Computed values

formula	space group	method	result	experimental value
cubic perovskite SrGeO3	-	r2SCAN meta-GGA	density 6.29 g/cc; formation energy ΔE_cp relative to the most competing phases 84 meV per atom; cohesive energy E_c 5.28 eV/atom	SrGeO3 (triclinic, P-1): density = 4.47 g/cm³ (direct density measurement)
Sc3ZrN4 (scandium zirconium nitride)	I4/mmm, #139	r2SCAN meta-GGA	density 5.09 g/cc; formation energy ΔE_cp relative to the most competing phases -4 meV per atom; cohesive energy E_c 6.77 eV/atom; density of states at the Fermi energy 0.15 per eV per atom	-
BeP2 (beryllium phosphide)	I41/a, #88	r2SCAN meta-GGA	density 2.49 g/cc; formation energy ΔE_cp relative to the most competing phases -215 meV per atom; cohesive energy E_c 3.92 eV/atom	BeP2 (phase not stated): density = 2.49 g/cm³
InGaTe2 (indium gallium telluride)	I-42d, #122	r²SCAN+rVV10	density 5.63 g/cc; cohesive energy E_c 2.93 eV/atom	-